Calculated properties

- Pt3Pd3Ni2 (Pmmm, no. 47): r²SCAN net moment 0.47 μB/atom
- Al3Zn4Sc2 (Cmce, no. 64): r²SCAN wavelength (dip in reflectance) 400 nm, reflectance (dip in reflectance) 53 %
- Pt2Ca2Ge3 (Cmcm, no. 63): r²SCAN states at the Fermi level per eV per atom of its element (Ca 3d) 0.22, states at the Fermi level per eV per atom of its element (Pt 5d) 0.22, states at the Fermi level per eV per atom of its element (Ge 4s) 0.018, states at the Fermi level per eV per atom of its element (Ge 4p) 0.27
- C7H6Cl2OS (P212121, no. 19): r2SCAN with spin–orbit coupling valence spin splitting 0.00 meV, conduction spin splitting 0.00 meV